formula & symmetry & theory & calculated band gap [eV] \\
\hline
O9Si4Sr & Pbcm, #57 & DFT-HSE06 & 6.5 \\